Simulation summary

[hybrid DFT (HSE06)] molybdenum fluoride MoF4 (#69): max. abs. magnetic moment per Mo atom (within atomic spheres) = 1.02 μ_B
[hybrid DFT (HSE06)] titanium manganese phosphide TiMn2P12 (#15): max. abs. magnetic moment per Mn atom (within atomic spheres) = 0.84 μ_B, max. abs. magnetic moment per Ti atom (within atomic spheres) = 0.68 μ_B
[hybrid DFT (HSE06)] strontium manganese fluoride SrMnF6 (#225): max. abs. magnetic moment per Mn atom (within atomic spheres) = 2.52 μ_B
[hybrid DFT (HSE06)] vanadium oxide V2O3 (#2): max. abs. magnetic moment per V atom (within atomic spheres) = 1.45 μ_B; vs observed: V2O3 (monoclinic, C2/c): ordered moment 1.2 μB (for V, antiferromagnetic phase)
[hybrid DFT (HSE06)] Na4AgTeO6 (C2/c): max. abs. magnetic moment per Ag atom (within atomic spheres) = 0.45 μ_B, max. abs. magnetic moment per O atom (within atomic spheres) = 0.14 μ_B
[hybrid DFT (HSE06)] NiCoTeO6 (#102): max. abs. magnetic moment per Ni atom (within atomic spheres) = 1.60 μ_B, max. abs. magnetic moment per Co atom (within atomic spheres) = 1.31 μ_B
[hybrid DFT (HSE06)] rubidium gold oxide Rb4AuO4 (#87): max. abs. magnetic moment per Au atom (within atomic spheres) = 0.26 μ_B, max. abs. magnetic moment per O atom (within atomic spheres) = 0.15 μ_B
[hybrid DFT (HSE06)] thallium zinc vanadium fluoride Tl2ZnVF6 (#225): max. abs. magnetic moment per V atom (within atomic spheres) = 2.30 μ_B